Sc6Ni5Cu [#65] | r2SCAN meta-GGA | states at the Fermi level per eV per atom of its element (Sc 3d) 0.59 | states at the Fermi level per eV per atom of its element (Ni 3d) 0.44 | states at the Fermi level per eV per atom of its element (Cu 3d) 0.13
Fe2Rh3 [I4/mmm] | r2SCAN meta-GGA | mean Bader charge (Fe) 0.72 e | mean Bader charge (Rh) -0.48 e